Calculated properties

Calculations on a free-standing HfO2 slab (parent phase: tetragonal P42/nmc, orientation: (101), cation layers: 6) (indexed on a 3.6 × 3.6 × 5.2 Å cell, bare, doped with 1 Zr for Hf per 45 Å² cell, dopants in the outermost cation layer) with r2SCAN+rVV10 (remark: not checked against measurements; the doped film is only metastable) yield a mean effective coordination number of Zr of 6.0, a mean bond length of Zr of 2.164 Å, a mean Bader charge of Zr of 2.68 e and a mean change in the bond vectors far from the dopants of 0.00 Å.